First-principles data

LiTaN$_2$ (I$\bar{4}$2d, no. 122), in the LiVN$_2$ lattice
functional: DFT-HSE06
calculated smallest direct gap: 3.678 eV

stannite Cu$_2$HgGeTe$_4$ (I$\bar{4}$2m, no. 121)
functional: LMBJ
remark: doubtful: the gap is so narrow that the bands may be crossed or inverted
calculated smallest direct gap: 0.106 eV

SnSiO4 (Cmmm), -4.5% biaxial strain in the (001) plane
functional: DFT-HSE06
calculated smallest direct gap: 4.947 eV

HfRuIrAl (F$\bar{4}$3m, no. 216), +1% [111] uniaxial strain
functional: GW (G0W0 from HSE06)
calculated smallest direct gap: 0.778 eV